DFT results

- Fe₃NbTaCa (I4/mmm), constrained to the CaTaNbRu₃ lattice: DFT (PBEsol) (remark: doubtful) density of states within about 0.4 eV of the Fermi energy 1.165 states/eV per atom, spin polarization near the Fermi level -2.85 %, maximum atom-resolved spin moment 0.905 Bohr magnetons
- Pt₃Fe₈Ni (P2/m): HSE06 hybrid DFT density of states within about 0.4 eV of the Fermi energy 0.278 states/eV per atom, spin polarization near the Fermi level -36.31 %, maximum atom-resolved spin moment 3.436 Bohr magnetons
- Al₃Ni₂Cr (P4/mmm), +2% biaxial strain in (001), no Poisson relaxation: BEEF-vdW (remark: not the ground state) density of states within about 0.4 eV of the Fermi energy 0.594 states/eV per atom, maximum atom-resolved spin moment 2.287 Bohr magnetons
- MoTa₄Si₃ (I4/mcm): r2SCAN meta-GGA density of states within about 0.4 eV of the Fermi energy 0.518 states/eV per atom
- Al₄FeMnMo₆C₄ (Cm), +2.4% [010] uniaxial strain: DFT (PBEsol) density of states within about 0.4 eV of the Fermi energy 0.548 states/eV per atom, spin polarization near the Fermi level -18.84 %, maximum atom-resolved spin moment 1.576 Bohr magnetons, elastic strain energy 5.804 meV per atom, tension-positive uniaxial stress 6.131 GPa
- GaB₅N₃Sb₃ (Cm): DFT (PBEsol) density of states within about 0.4 eV of the Fermi energy 0.163 states/eV per atom
- Ga₂Mg₄N (I4₁/amd): r2SCAN meta-GGA density of states within about 0.4 eV of the Fermi energy 0.140 states/eV per atom
- HfMo3Se2Te6 (P3m1), -2.4% uniaxial strain along [0001]: v2-sregTM (remark: doubtful: the run may have ended in a false, metastable or unconverged electronic or spin state) density of states within about 0.4 eV of the Fermi energy 0.243 states/eV per atom
- palladium diselenide (PdSe₂) (C2/m): HSE06 hybrid DFT density of states within about 0.4 eV of the Fermi energy 0.278 states/eV per atom
- AlZn₂Au₈ (C2/m), (100) biaxial strain, ε = -3%: mTASK density of states within about 0.4 eV of the Fermi energy 0.236 states/eV per atom
- HfTi2Zn2Al2 (P2/m): HSE12s density of states within about 0.4 eV of the Fermi energy 0.531 states/eV per atom
- MnMoAs (P4̄3m): r²SCAN+rVV10 density of states within about 0.4 eV of the Fermi energy 0.391 states/eV per atom, total energy with respect to the F4̄3m-ordered phase 283.1 meV per atom
- CoFeY₂Ge₄ (C2), +2.25% biaxial strain in (001), no Poisson relaxation: HISS density of states within about 0.4 eV of the Fermi energy 0.401 states/eV per atom
- Zn₃Mg₃Ni₄Sr₂ (Cmmm): AM05 density of states within about 0.4 eV of the Fermi energy 0.501 states/eV per atom
- Au₂AgPd₄ (C2), C2 atomic arrangement: SCAN+rVV10 density of states within about 0.4 eV of the Fermi energy 1.016 states/eV per atom
- triiron boride (Fe₃B) (Pnma), +2% biaxial strain in (010), no Poisson relaxation: HISS density of states within about 0.4 eV of the Fermi energy 0.230 states/eV per atom, spin polarization near the Fermi level -12.56 %, maximum atom-resolved spin moment 3.026 Bohr magnetons
- In₃Ca₇O₂ (Cmmm), under an applied pressure of 0.5 GPa: DFT (PBEsol) density of states within about 0.4 eV of the Fermi energy 0.350 states/eV per atom
- IrTi (Pmma): DFT (PBEsol) density of states within about 0.4 eV of the Fermi energy 0.793 states/eV per atom
- germanium antimonide (GeSb) (Pmna), constrained to the SnSb lattice: HSE06 hybrid DFT (remark: doubtful) density of states within about 0.4 eV of the Fermi energy 0.447 states/eV per atom
- V₆ZrHfGe₄ (Amm2): r2SCAN meta-GGA (remark: doubtful: the average over energy may be far from the value at the Fermi level itself, and can even change the other way) density of states within about 0.4 eV of the Fermi energy 0.481 states/eV per atom
- Au₄Ti (Pnma), (001) biaxial strain, ε = -0.75%: r2SCAN meta-GGA density of states within about 0.4 eV of the Fermi energy 0.425 states/eV per atom, elastic strain energy 1.522 meV per atom, half-trace of the in-plane stress tensor (compression negative) -1.857 GPa
- RhMn (Pm3̄m), up-up-down spin configuration: r2SCAN meta-GGA density of states within about 0.4 eV of the Fermi energy 0.787 states/eV per atom, spin polarization near the Fermi level 11.59 %, maximum atom-resolved spin moment 3.869 Bohr magnetons, relative total energy (ferromagnetic start = 0) 32.00 meV per Mn atom; vs lab value: RhMn (tetragonal CuAu (L1_0) type, P4/mmm): ordered moment = 2.3 μB (for Mn, 77 K, neutron diffraction)
- Sn₃TaTe₈ (P3̄m1): HSE03 density of states within about 0.4 eV of the Fermi energy 0.388 states/eV per atom
- Ga2SbAs (P-6m2): AM05 density of states within about 0.4 eV of the Fermi energy 0.417 states/eV per atom
- LaPdZn (Pnma), +2% uniaxial strain along [001], other dimensions held: r²SCAN+SOC density of states within about 0.4 eV of the Fermi energy 0.627 states/eV per atom
- V2IrCo (R-3m): DFT (PBEsol) (remark: not the ground state) density of states within about 0.4 eV of the Fermi energy 1.734 states/eV per atom, maximum zone-centre vibrational frequency of the computational cell 233.8 1/cm, maximum atom-resolved spin moment 1.353 Bohr magnetons
- Al₃B₅N₅As₃ (P3m1): mBEEF density of states within about 0.4 eV of the Fermi energy 0.074 states/eV per atom
- Nb₃Si₅C₈ (P3m1): WC density of states within about 0.4 eV of the Fermi energy 0.349 states/eV per atom
- Zr₆CN₄O (C2), +3% biaxial strain in (001), no Poisson relaxation: HSE06 hybrid DFT density of states within about 0.4 eV of the Fermi energy 0.244 states/eV per atom, elastic strain energy 37.32 meV per atom, half-trace of the in-plane stress tensor (compression negative) 15.42 GPa
- SnNiLa₂ (Pnma): DFT (PBEsol) density of states within about 0.4 eV of the Fermi energy 0.826 states/eV per atom, modulus of rigidity (Hill average) 23.87 GPa, E_VRH 62.84 GPa, ν (Hill average) 0.316, polycrystalline P-wave velocity 3.552 km/s, shear sound speed (polycrystalline) 1.841 km/s
- AgNCO (Pm), Pm atomic arrangement with 0% mixed pairs: r2SCAN meta-GGA density of states within about 0.4 eV of the Fermi energy 0.107 states/eV per atom
- WNb₆TaC₄ (P3m1), under an applied pressure of 8 GPa: HSE06 hybrid DFT density of states within about 0.4 eV of the Fermi energy 0.278 states/eV per atom